Simulation summary

La3Cd2As6 (lanthanum cadmium arsenide) [C2/m], crystal structure from r²SCAN, cell edges b, c, a in order of increasing length by HSE06 => Fermi velocity averaged over the Fermi surface 14.0 ×10⁵ m/s